Computed values

Within r²SCAN, an O atom (bonded to 1 In, 1 Ga and 2 Zn; to 1 In, 1 Ga and 1 Zn without the defect; 3.53 Å from the defect) at interstitial H (charge -1; as a hydroxyl; nearest metals Zn at 2.5 Å, Ga at 2.8 Å, In at 2.9 Å, Zn at 3.0 Å and Ga at 3.1 Å) in InGaZnO$_{4}$ quenched into the amorphous state at 270 K ps⁻¹ (remark: such values missed their lab check; a learned potential made the glass; metals trap two of the electrons, and in HSE06 such forms are almost never as stable as charge +1; includes a lasting rearrangement of the glass) is found to have an oxygen-17 quadrupolar coupling C_Q of 3.31 MHz and an electric field gradient asymmetry parameter of 0.39.